Crystal; Space group; System; Theory; Remark; Result; experiment
TiO2; Pbcn; -; r²SCAN, over all directions; -; m_e* 1.79 m₀; TiO2 (anatase, I41/amd): electron mass = 1 m_e (smallest effective mass, slightly oxygen-deficient)
NaGeSiN3; P21; -; r²SCAN+rVV10; -; volume per atom 11.3 Å³/atom; -
Cs2RbBi2Ta3O12; C2/m; -; r²SCAN+rVV10; -; "mass density 6.49 g/cm3; energy above the convex hull of competing phases 74 meV per atom; cohesive energy per atom 5.77 eV per atom"; -
Ti24Nb25Ge23; Pm; -; r2SCAN; -; K_0 155 GPa; -
Hf2GeSi3(102); Amm2; -; r2SCAN; -; surface energy 1.33 J m-2; -
BaCHF2(0001); P-3; -; r²SCAN+rVV10; -; surface energy 0.14 J m-2; -
As4SeS2; Pnma; -; DD-r²SCANH with spin-orbit coupling; -; calculated electronic band gap 2.89 eV; -
Pt33Te31; R3m; spin-unpolarized; r²SCAN+rVV10; -; formation energy per atom -0.33 eV per atom; -
NdBi15SbOSe10(001); Pm; -; r2SCAN; -; r2SCAN energy change on adsorption of H2O without dissociation -0.92 eV; -
PdCu47Ge6; P1; (001) surface; the study of adsorption in HSE06+D4 (starting from r²SCAN's structures); -; adsorption energy E_ads of CO calculated using HSE06 with the D4 dispersion correction -1.11 eV; -
Zr2MoSi2; P4/mbm; (201) surface; r2SCAN; -; electron work function 4.26 eV; -
TaWCN; Pmm2; -; r2SCAN; -; "shear elastic modulus 273 GPa; elastic modulus (E) 661 GPa"; -
Co3BeSi2(131); Cmmm; -; r2SCAN; -; electron work function 5.05 eV; -
Pt2Ge(11-21); P63/mmc; -; r2SCAN; -; surface energy 1.20 J m-2; -
LiScHf4Zr15O39; P1; -; r2SCAN; -; formation energy per atom -3.66 eV per atom; -
Rb2LiLaH6; Fm-3m; -; HSE06; -; "calculated min. direct gap 3.43 eV; calculated band-gap energy (incl. SOC) 2.77 eV; mass density 2.90 g/cm3; energy above the convex hull of competing phases 201 meV per atom"; -
MgZrCo4(111); F-43m; -; r2SCAN; -; surface energy 2.11 J m-2; -
BiSbS4; Cmc21; -; vdW-DF-cx; -; exfoliation energy per unit area 28.7 meV Å⁻²; -
BaCaTe2; P63/mmc; -; HSE06; -; calculated electronic band gap 2.03 eV; -
Au2Ti5N4; R-3m; -; r2SCAN; -; "mass density 8.94 g/cm3; energy above the convex hull of competing phases 34 meV per atom; cohesive energy per atom 6.01 eV per atom; DOS(E_F) 0.62 per eV per atom"; -
TlNbF8; P-1; -; r²SCAN+rVV10; -; net magnetization 0.00 μB/atom; -
Zr2O3Te; P21/c; -; r²SCAN+rVV10; -; K_0 66 GPa; -
MgTi3N4(201); Cmmm; -; r2SCAN; on (201), C next to Ti, H to N; r2SCAN dissociative adsorption energy of CH4 (adjacent fragments) 0.94 eV; -
Ti6TaPd9; Pmma; -; r2SCAN; -; volume per atom 15.5 Å³/atom; -